Compound & System & Method & Remark & Result \\
\hline
amorphous Al2O3 on amorphous InGaZnO4 & O atom (bonded to 1 Ga at 1.89 Å, 2 Zn at 2.05 to 2.06 Å and 1 In at 2.29 Å; 2.5 Å from the defect's centre; 5.7 Å into the amorphous InGaZnO4 from the other interface) at an O vacancy (charge 0; 6.4 Å into the amorphous InGaZnO4 from the interface) in a stack & PBEsol ΔSCF on HSE06 geometries & atoms' shifts narrowly missed their lab check; one small model of the interface & core-level O 1s binding-energy shift (relative to the mean line inside the amorphous InGaZnO4 without the defect) 0.14 eV; initial-state part of the O 1s shift (relative to the mean line inside the amorphous InGaZnO4 without the defect) 0.35 eV; final-state (screening) part of the O 1s shift (relative to the mean line inside the amorphous InGaZnO4 without the defect) -0.21 eV \\
amorphous In-Ga-Zn oxide (In:Ga:Zn = 2:1:2) & O atom (of a hydroxyl; neighbours Ga at 1.99 Å (which has 4 O), In at 2.25 Å (5 O), In at 2.30 Å (6 O); H at 1.025 Å; 1.02 Å from the defect) at interstitial H (charge -1; as a hydroxyl; nearest metals In at 2.6 Å, In at 2.7 Å, Ga at 2.7 Å, In at 2.8 Å and In at 3.0 Å) & r2SCAN ΔSCF & a learned potential made the glass; it may ionize in a larger cell; metals trap two of the electrons, and in HSE06 such forms are almost never as stable as charge +1; includes a lasting rearrangement of the glass; without the cell's charged background, about 0.2 eV higher per unit of positive charge & core-level O 1s binding-energy shift (relative to its element's mean in the defect-free film) 1.22 eV \\
(101) surface of α-cristobalite SiO2 with a single-silanol density of 4.9 nm⁻² & O atom (in C4H10O2Sb; bonded to C and Sb; accepting an H bond from O) of the adsorbed product of the step O-H* + Sb(OEt)3 → O-Sb(OEt)2* + EtOH, coverage 0.61 × 10¹⁴ cm⁻² & PBEsol ΔSCF on r2SCAN+rVV10 geometries & not checked against measurements; the product may have lower forms; less sure, as electrons probably drifted into a level that the hole pulls down & core-level O 1s binding-energy shift (relative to O bonded to C and Sb in gaseous Sb(OEt)3) 0.24 eV \\
non-crystalline Ga-Zn oxide of metal composition Ga:Zn = 1:5 & O atom (neighbours Zn at 1.90 Å (which has 4 O), Zn at 1.92 Å (5 O), Zn at 1.96 Å (4 O); 2.74 Å from the defect) at an O vacancy holding two H (charge 0; as two H on metals; the missing O was bonded to 1 Ga and 3 Zn; nearest metals Ga at 1.6 Å, Zn at 2.1 Å, Zn at 2.2 Å, Zn at 3.0 Å and Zn at 3.5 Å) & r2SCAN ΔSCF & not checked against measurements; a learned potential made the glass; includes a lasting rearrangement of the glass & core-level O 1s binding-energy shift (relative to its element's mean in the defect-free film) -0.91 eV \\
(111)Si/SiO2 structure & O atom (bonded to 2 Si at 1.62 to 1.65 Å with an angle of 137°; 3.8 Å from the defect's centre; 0.5 Å into the amorphous SiO2 from the interface) at a Si dangling bond (backed by three Si, a centre of the Pb family) (charge +1; 1.5 Å into the Si from the interface) in a stack & r2SCAN ΔSCF on HSE06 geometries & atoms' shifts narrowly missed their lab check; one small model of the interface; a final state kept from drawing electrons into an empty level & core-level O 1s binding-energy shift (relative to the mean line inside the amorphous SiO2 without the defect) -0.77 eV \\
a-HfO2/a-InGa3Zn2O8 stack & O atom (bonded to 3 Hf at 2.05 to 2.11 Å; 4.0 Å from the defect's centre; 3.9 Å into the amorphous HfO2 from the interface) at an O vacancy (charge +2; 5.8 Å into the amorphous HfO2 from the interface) in a stack & HSE06 ΔSCF & atoms' shifts narrowly missed their lab check; one small model of the interface & core-level O 1s binding-energy shift (relative to the mean line inside the amorphous HfO2 without the defect) 0.20 eV \\
non-crystalline Ga-Zn oxide of metal composition Ga:Zn = 2:1 & O atom (neighbours Ga at 1.83 Å (which has 4 O), Ga at 1.87 Å (4 O), Zn at 1.97 Å (4 O); 2.84 Å from the defect) at an O vacancy holding one H (charge +1; as H on metal; the missing O was bonded to 3 Ga; nearest metals Ga at 1.8 Å, Ga at 1.9 Å, Ga at 2.9 Å, Ga at 3.5 Å and Zn at 3.5 Å) & r2SCAN ΔSCF & not checked against measurements; a learned potential made the glass; without the cell's charged background, about 0.2 eV higher per unit of positive charge & core-level O 1s binding-energy shift (relative to its element's mean in the defect-free film) 0.48 eV \\
m-phase HfO2(001) on an amorphous SiO2 layer & O atom (bonded to 3 Hf at 2.05 to 2.14 Å; 0.4 Å from the defect's centre; 3.2 Å into the monoclinic HfO2 from the interface) at an O vacancy (charge +2; 3.5 Å into the monoclinic HfO2 from the interface) in a stack & PBEsol ΔSCF on HSE06 geometries & atoms' shifts narrowly missed their lab check; one small model of the interface; atoms move off their sites; the defect has rebonded away from its first site & core-level O 1s binding-energy shift (relative to the mean line inside the monoclinic HfO2 without the defect) 0.64 eV; initial-state part of the O 1s shift (relative to the mean line inside the monoclinic HfO2 without the defect) 0.64 eV; final-state (screening) part of the O 1s shift (relative to the mean line inside the monoclinic HfO2 without the defect) 0.00 eV \\
HfO2(001) (monoclinic, hydroxylated, bridging OH at 7.6 nm⁻²) & O atom (bonded to Mo, and to Hf of the surface) of intact adsorbed MoO2Cl2, coverage 0.95 × 10¹⁴ cm⁻² & PBEsol ΔSCF on r2SCAN+rVV10 geometries & not checked against measurements & core-level O 1s binding-energy shift (relative to O bonded to Mo in gaseous MoO2Cl2) -2.29 eV \\
monoclinic ZrO2(010) sandwiched between TiN(001) electrodes with an excess of 5.5 O atoms/nm² & O atom (bonded to 2 Zr at 1.91 to 2.05 Å with an angle of 139°; 1.6 Å from the defect's centre; 2.6 Å into the monoclinic ZrO2(010) from the electrode's outer plane) at an O vacancy (4.2 Å into the monoclinic ZrO2(010) from the electrode's outer plane) in a stack & LAK ΔSCF on r2SCAN geometries & atoms' shifts narrowly missed their lab check; one small model of the interface; the shift's zero is unsure by a few tenths of an eV & core-level O 1s binding-energy shift (relative to the mean line 3 to 5.5 Å from the metal in the monoclinic ZrO2(010) without the defect) 0.22 eV \\
a-SiO2/a-InGaZnO4 stack & O atom (bonded to 1 Zn at 1.98 Å and 2 In at 2.01 to 2.03 Å; 3.0 Å from the defect's centre; 1.0 Å into the amorphous InGaZnO4 from the interface) at an O vacancy (charge 0; 2.2 Å into the amorphous InGaZnO4 from the interface) in a stack & PBEsol ΔSCF on HSE06 geometries & atoms' shifts narrowly missed their lab check; one small model of the interface & core-level O 1s binding-energy shift (relative to the same atom without the defect) 0.04 eV; initial-state part of the O 1s shift (relative to the same atom without the defect) 0.11 eV; final-state (screening) part of the O 1s shift (relative to the same atom without the defect) -0.07 eV \\
a-ZrO2/a-Al2O3 stack & O atom (bonded to 3 Zr at 2.02 to 2.15 Å; 2.8 Å from the defect's centre; 4.3 Å into the amorphous ZrO2 from the interface) at an O vacancy (charge +2; 5.6 Å into the amorphous ZrO2 from the interface) in a stack & PBEsol ΔSCF on HSE06 geometries & atoms' shifts narrowly missed their lab check; one small model of the interface; includes a wider rearrangement of the stack & core-level O 1s binding-energy shift (relative to the same atom without the defect) 0.37 eV; initial-state part of the O 1s shift (relative to the same atom without the defect) 0.39 eV; final-state (screening) part of the O 1s shift (relative to the same atom without the defect) -0.02 eV \\
cubic Y2O3 & vacancy-silicon pair (Vac_{O}–Si_{Y}), charge +1, on the Y site with 6 O at 2.25 to 2.33 Å, atom: O with 1 Si at 1.73 Å and 3 Y at 2.37 to 2.51 Å, 1.7 Å from the defect & HSE06 ΔSCF on r2SCAN geometries & such values missed their lab check & core-level O 1s binding-energy shift (relative to the perfect crystal) 0.94 eV \\
non-crystalline In-Zn oxide of metal composition In:Zn = 5:1 & O atom (neighbours Zn at 1.93 Å (which has 4 O), In at 2.07 Å (6 O), In at 2.10 Å (5 O)), undefected host, quenched structure no. 6 & r2SCAN ΔSCF & not checked against measurements; a learned potential made the glass & core-level O 1s binding-energy shift (relative to its element's mean in the defect-free film) -0.22 eV \\
HfO2/SiO2 on Si0.75Ge0.25(001) pseudomorphically strained to Si & O atom (bonded to 2 Si at 1.58 to 1.74 Å with an angle of 141°; 2.7 Å from the defect's centre; 2.5 Å into the amorphous SiO2 from the Si0.75Ge0.25/SiO2 interface at the channel's upper face) at a Si dangling bond (backed by one Ge, one O and one Si) with added O (charge -1; 0.3 Å into the amorphous SiO2 from the Si0.75Ge0.25/SiO2 interface at the channel's upper face) in a stack & PBEsol ΔSCF on HSE06 geometries & atoms' shifts narrowly missed their lab check; one small model of the interface; the alloy is an ordered stand-in & core-level O 1s binding-energy shift (relative to the mean line inside the amorphous SiO2 on the channel's upper face without the defect) -1.70 eV; initial-state part of the O 1s shift (relative to the mean line inside the amorphous SiO2 on the channel's upper face without the defect) -1.48 eV; final-state (screening) part of the O 1s shift (relative to the mean line inside the amorphous SiO2 on the channel's upper face without the defect) -0.22 eV \\
hydroxylated hexagonal La2O3(0001), with 10.0 OH per nm² & surface O atom (bonded to 3 La, and to Al of the adsorbate; 0.4 Å below the adsorbate-free surface's top heavy atom) beside the adsorbed product of the step O-H* + O-AlMe2* → (O)2AlMe* + CH4 (earlier: AlMe3 monomer binds at O-H and loses Me as CH4), coverage 0.83 per nm² & r2SCAN ΔSCF on r2SCAN+rVV10 geometries & its lab check passed, but had no case like this; one of several forms of this termination; the surface is metastable, as it has a lower form; the substrate's O line converged slowly; the product may have lower forms; a little less sure, as it converged slowly & core-level O 1s binding-energy shift (relative to the substrate's own line) 0.59 eV; final-state (screening) part of the O 1s shift (relative to the substrate's own line) 0.56 eV \\